1. Ge3SSeTe [P3m1], (11-20) surface, 6.0 Å film: GGA-PBE (remark: doubtful: it includes the strain energy of another functional's geometry) surface energy 0.3 J/m²
2. TiMoC [P3m1]: GGA-PBE density of states within about 0.2 eV of the Fermi level 0.632 states/eV per atom, mean Fermi velocity 1.981 10⁵ m/s, elastic constant C11 397.9 GPa, elastic constant C12 147.5 GPa, elastic constant C13 114.2 GPa, elastic constant C33 396.8 GPa
3. CuGaSSe (11-20) [P3m1, trigonal], 7.9 Å thick: PET-OMAD-S (machine-learned potential) surface energy 0.2 J/m²
4. Fe2Ni3 [R-3m, rhombohedral], neutral Fe-site vacancy, Ni-rich environment, 35 atoms per supercell: MACE-MPA-0 (machine-learned potential) defect formation energy 1.5 eV
5. ordered In0.5Ga0.5As (11-20) [P3m1, trigonal], 4.2 Å thick: PBE+D3(BJ) (remark: doubtful: it includes the strain energy of another functional's geometry) surface energy 0.5 J/m²
6. KMnS2 (001) [C2/c, monoclinic], 4.9 Å thick: RPBE+U largest spin moment on one atom 4.112 μB
7. Ti2TaVO8 [P1, triclinic]: GGA-PBE density of states within about 0.4 eV of the Fermi level 0.343 states/eV per atom, spin polarisation near the Fermi level 83.53 %, largest spin moment on one atom 1.323 μB, energy of mixing from TiVO4 and TiTaO4 in the Pc structure -42.28 meV/atom
8. rutile tin dioxide (101) [P42/mnm, tetragonal], 10.8 Å thick: HSE06@PBE calculated band gap 2.0 eV [measured: SnO2 (P42/mnm): band gap = 3.5 eV (n-type electrode)]
9. L12 AlCu3 [Pm-3m]: r²SCAN (remark: doubtful) density of states within about 0.4 eV of the Fermi level 0.290 states/eV per atom
10. Ta2NbC3 [P-3m1, trigonal], neutral Ta-on-Nb antisite defect, 24 atoms/cell: DFT-LDA mean outward shift of the defect site's first shell of neighbours -0.010 Å, largest shift of a host atom 0.010 Å
11. sulvanite-type copper niobium sulfide, neutral Cu-on-Nb antisite defect, 32-atom supercell, elemental reference states: GGA-PBEsol defect formation energy 4.7 eV
12. rutile vanadium dioxide (001), 5.6 Å thick: PET-OMat-S (machine-learned potential) surface energy 1.2 J/m²
13. WSeTe [P63mc, hexagonal]: rev-vdW-DF2 calculated smallest direct gap 1.309 eV
14. K2Sb4S7 [C2/c, monoclinic], Si dopant on a Sb site (4-fold site), 1-in-8 replacement: r²SCAN calculated widest gap near the Fermi level 1.031 eV, calculated gap between filled and empty levels 0.000 eV
15. In2GaSe3, 2D form: r²SCAN ionization potential 5.9 eV
16. SnC3Si12 [P3m1]: vdW-DF2 density of states within about 0.4 eV of the Fermi level 0.121 states/eV per atom